First-principles data

At the r2SCAN, from the Fermi surface level, HfPdAu in No. 107 shows an average plasma frequency ωp of 4.59 eV.

At the r2SCAN+rVV10, from the Fermi surface level, GaSn2Si2 in I-4 shows an average plasma frequency ωp of 4.08 eV.

According to r2SCAN, from the Fermi surface, MgV2N3 in P63/mmc has an average plasma frequency ωp of 2.91 eV.

According to r2SCAN, from the Fermi surface, ZnGa₄N₅ in No. 82 has an average plasma frequency ωp of 3.00 eV.

According to r2SCAN+rVV10, from the Fermi surface, In3Se4 in R-3m has an average plasma frequency ωp of 3.38 eV.

At the r2SCAN, from the Fermi surface level, AgAuZn₂ in No. 119 shows an average plasma frequency ωp of 7.63 eV.

At the r2SCAN, from the Fermi surface level, PaOs₂ in No. 227 shows an average plasma frequency ωp of 3.80 eV.

At the r2SCAN, from the Fermi surface level, InTiS₂ in No. 194 shows an average plasma frequency ωp of 4.08 eV.

At the r2SCAN, from the Fermi surface level, rock-salt HfC in Fm-3m shows an average plasma frequency ωp of 3.74 eV.

According to r2SCAN, from the Fermi surface, VNiB₃ in No. 63 has an average plasma frequency ωp of 3.16 eV.

At the r2SCAN, from the Fermi surface level, Ir₄Si₃As in No. 6 shows an average plasma frequency ωp of 3.82 eV.

According to r2SCAN+rVV10, from the Fermi surface, Ti₃Ta in No. 225 has an average plasma frequency ωp of 4.92 eV.

According to r2SCAN+rVV10, from the Fermi surface, SnBi₃Sb₆ in No. 1 has an average plasma frequency ωp of 3.65 eV.

According to r2SCAN+rVV10, from the Fermi surface, NaMg₂Bi₂ in No. 12 has an average plasma frequency ωp of 4.08 eV.

At the r2SCAN+rVV10, from the Fermi surface level, TlPb6Bi3 in R-3m shows an average plasma frequency ωp of 6.67 eV.

At the r2SCAN+rVV10, from the Fermi surface level, Ba3P in P-31m shows an average plasma frequency ωp of 1.93 eV.